DFT results

alpha-Al2O3 in R-3c, interstitial O next to interstitial O, charge -1, spin 1/2, about C1 symmetry, nucleus: Al with 7 O at 1.89 to 2.17 Å, 1.91 Å from the atom with the most spin by r2SCAN on HSE06 geometries (remark: this charge is never the stable one; the isotropic part lacks core polarization) -> isotropic hyperfine parameter a for ²⁷Al -33.3 MHz, axial part b of the aluminum-27 hyperfine interaction (A∥ = A<sub>iso</sub> + 2b) 0.79 MHz
AlN, complex formed by substitutional O on the N site and an Al vacancy defect, charge +1, spin 3/2, about Cs symmetry, nucleus: Al with 4 N at 1.87 to 1.89 Å, 1.89 Å from the atom with the most spin by DD-PBE0 on HSE06 geometries (remark: a state with opposed spins is lower; the ground state is unsure; the isotropic part lacks core polarization) -> isotropic hyperfine parameter a for ²⁷Al -9.63 MHz, axial part b of the aluminum-27 hyperfine interaction (A∥ = A<sub>iso</sub> + 2b) 0.36 MHz